GaGd4SbS9 [Aea2, orthorhombic]; r²SCAN; largest local spin moment inside an integration sphere 6.97 Bohr magnetons; average spin splitting within 1 eV below the valence band maximum 0.005 eV; mean spin splitting ⟨ΔE_s⟩ of the empty bands (lowest 1 eV) 0.003 eV; total energy of the lowest non-AM ordering minus that of the lowest AM ordering 0.0 meV per magnetic atom
Ti3In2Se6 [P-1, triclinic]; r²SCAN; largest local spin moment inside an integration sphere 0.55 Bohr magnetons
Sr2CoSe2O6Cl2 [P21/c, monoclinic]; r²SCAN+U; largest local spin moment inside an integration sphere 2.62 Bohr magnetons; total energy of the lowest non-AM ordering minus that of the lowest AM ordering -2.4 meV per magnetic atom
Fe4Y3B4C3 [I4/mmm, tetragonal]; r²SCAN; largest local spin moment inside an integration sphere 2.35 Bohr magnetons; total energy of the lowest non-AM ordering minus that of the lowest AM ordering -339 meV per magnetic atom
IrFeLaO6 [P312, trigonal]; r²SCAN+U; largest local spin moment inside an integration sphere 3.93 Bohr magnetons
AgH2Cl4 [P-1]; r²SCAN+rVV10; largest local spin moment inside an integration sphere 0.37 Bohr magnetons
Fe2Ra2LiN3 [C2/c, monoclinic]; r²SCAN; largest local spin moment inside an integration sphere 2.54 Bohr magnetons; total energy of the lowest non-AM ordering minus that of the lowest AM ordering -358 meV per magnetic atom
Ir3CoY2P4 [P-4m2, tetragonal]; r²SCAN; largest local spin moment inside an integration sphere 1.22 Bohr magnetons
CrPb2Cl6 [P21/c, monoclinic]; r²SCAN+U+rVV10; largest local spin moment inside an integration sphere 3.45 Bohr magnetons; total energy of the lowest non-AM ordering minus that of the lowest AM ordering -0.5 meV per magnetic atom
Cr2GdCsO8 [P-3m1, trigonal]; r²SCAN; largest local spin moment inside an integration sphere 6.85 Bohr magnetons
Zn2CoY3 [Pnma, orthorhombic]; r²SCAN; largest local spin moment inside an integration sphere 1.55 Bohr magnetons; total energy of the lowest non-AM ordering minus that of the lowest AM ordering -9.0 meV per magnetic atom
Sr2MnNbO6 [I4/m]; r²SCAN+U; largest local spin moment inside an integration sphere 3.30 Bohr magnetons; total energy of the lowest non-AM ordering minus that of the lowest AM ordering -0.9 meV per magnetic atom
CuC4N2H4Cl2 [C2/m, monoclinic]; r²SCAN+rVV10; largest local spin moment inside an integration sphere 0.60 Bohr magnetons
PdZn2Rb3F9 [P-3m1, trigonal]; r²SCAN; largest local spin moment inside an integration sphere 1.40 Bohr magnetons
MoSc3O6 [R-3, rhombohedral]; r²SCAN+U; largest local spin moment inside an integration sphere 1.74 Bohr magnetons
Ga2CoSc8 [C2/m, monoclinic]; r²SCAN; largest local spin moment inside an integration sphere 1.23 Bohr magnetons